First-principles data

When ScAlIn2O6 (space group R3) is calculated with DFT (PBEsol), the computed band gap is 2.65 eV. We ran MACE-MPA-0 (machine-learned potential) on Ta2W2CN3 (space group P3m1) and found that its elastic constant C44 is 84.77 GPa. When a sheet of 4H-SnS2 (space group P63mc) (1 layer) is calculated with PBE+D3(BJ), the cleavage energy is 0.32 J/m². When Ti4Zr2TaHfSi8 (space group Cm) is calculated with PET-OMat-S (machine-learned potential), the bulk modulus is 148 GPa. When neutral v_Th in Cu2Th (space group P6/mmm) (supercell of 36 atoms) is calculated with r2SCAN meta-GGA, the density of states within about 0.4 eV of the Fermi level is 0.671 states/eV per atom. We ran DFT (PBEsol) on neutral v_O (next to 1 Ir and 2 Mo) in MoIrO5 (space group Amm2) (relative to the pure elements, supercell of 28 atoms) and found that its defect formation energy is 3.50 eV. When an AlIn2Sb3(100) slab (space group I-4m2) (thickness t = 6.8 Å) is calculated with DFT (PBEsol), the mean distance to the nearest neighbour is 2.755 Å, the distance between the film's outermost nuclei is 5.186 Å and the shortest distance between two atoms is 2.666 Å. When Al5GaN6 (space group P31m) is calculated with DFT (PBE), the computed smallest direct gap is 3.622 eV. We ran HSE06@PBE on a BaHCl(100) slab (space group P4/nmm) (thickness t = 4.3 Å) and found that its computed band gap is 4.99 eV. We ran DFT (PBEsol) on a neutral Ge vacancy (site 2 of 2) in GeSi2N4 (space group Pm) (28-atom cell) and found that its net spin moment of the cell is 4 μB. We ran DFT (PBE) on Co2Fe3 (space group R-3m) and found that its lattice constant a is 4.019 Å, its lattice constant c is 12.29 Å, its density is 8.273 g/cm³, its mean distance to the nearest neighbour is 2.446 Å and its shortest distance between two atoms is 2.443 Å. When the (010) surface of ZrTiN (space group Cmmm) (15.4 Å film) is calculated with DFT (PBE), the density of states within about 0.2 eV of the Fermi level is 0.832 states/eV per atom.